First-principles data

crystal & symmetry & case & method & remark & ω$_{max}$(Γ) [cm-1] \\
\hline
AuSnSb & P3m1 & - & PBEsol & without LO-TO splitting & 132 \\
Ba$_{2}$Ag$_{4}$Sn$_{3}$Bi & P$\bar{4}$m2 & - & PET-OMAD-S (machine-learned potential) & without LO-TO splitting & 157 \\
RbKZnS & F$\bar{4}$3m & - & SevenNet-0 (machine-learned potential) & without LO-TO splitting & 107 \\
AuMgBi & P3m1 & - & MACE-MPA-0 (machine-learned potential) & without LO-TO splitting & 216 \\
AsCl$_{3}$ & R$\bar{3}$ & at 2 GPa & PET-MAD-S 1.6+D3(BJ) (machine-learned potential) & without LO-TO splitting & 390 \\
Pb4N2Se & Cmcm & - & PET-OMat-S (machine-learned potential) & without LO-TO splitting & 391 \\
C$_{3}$H$_{6}$NSb & C2/c & at 2 GPa & MACE-MPA-0+D3(BJ) (machine-learned potential) & doubtful: it relaxed to a cell whose proportions differ from the given one's by over 8%; without LO-TO splitting & 3139 \\
HfZrS2Te2 & - & sheet, +0.5% uniaxial strain in its plane, at right angles to a shortest lattice vector & PBEsol & without LO-TO splitting & 304 \\
MgCdRh$_{8}$Zn$_{4}$Sn$_{2}$ & I4/mmm & - & SevenNet-l3i5 (machine-learned potential) & without LO-TO splitting & 268 \\
Ni$_{2}$AgCuSn$_{4}$ & P$\bar{3}$m1 & - & HSE06 & without LO-TO splitting & 219 \\
Zr$_{4}$MoIr$_{3}$ & I4/mmm & - & PBEsol & without LO-TO splitting & 271 \\
Hg7Ag2 & P-31m & - & HSE06 & without LO-TO splitting & 82 \\